Calculated properties

Crystal  Space group  System  Method  Remark  Result
trigonal HgCdBeSe3  P3m1  constrained to the BeCdHgS3 lattice  DFT (r2SCAN)  -  calculated band gap 0.97 eV
Mn3FeZn12  Im-3m  -  N12  -  density of states within about 0.4 eV of the Fermi level 0.506 states/eV per atom; spin polarisation near the Fermi level -4.93 %; largest spin moment on one atom 2.192 μB
trigonal MoCs2I3Br3  P-3m1  biaxially strained by +2% in the (0001) plane, cell otherwise fixed  PET-OMat-S (machine-learned potential)  -  energy relative to the unstrained cell 2.246 meV/atom; mean in-plane stress, positive in tension 0.394 GPa
rhombohedral SrBaSTe  R3m  -  DFT-LDA  without LO-TO splitting  highest zone-center phonon frequency 188 cm⁻¹
monoclinic Fe2I5Br  Cm  -  DFT (r2SCAN)  doubtful  mean electron effective mass 1.65 electron masses
monoclinic Ag8ZrHf  C2/m  -  PET-MAD-S 1.6 (machine-learned potential)  without LO-TO splitting  highest zone-center phonon frequency 194 cm⁻¹
Ta2Se3  P21/m  -1.5% biaxial strain in the (100) plane  DFT (r2SCAN)  -  volume 19.9 Å³ per atom
monoclinic Y6O3N2  C2/m  constrained to the Sc6O3N2 lattice  DFT (r2SCAN)  -  mean distance to the nearest neighbour 2.227 Å; mean distance from the Y site to its 5 nearest neighbours 2.239 Å